Simulation summary

PrPt in Pnma was studied in r2SCAN meta-GGA, where its bare conduction-electron plasma energy E$_{p}$ equals 3.76 eV, its minimum principal-axis bare plasma energy ħω_p,min equals 3.06 eV, its energy of the lowest plasmon mode equals 11.65 eV, its solar absorptance α$_{s}$ (opaque) equals 47 %, its T$_{lum}$ (film thickness 10 nm) equals 27 % and its width of the hyperbolic frequency range equals 0.00 eV.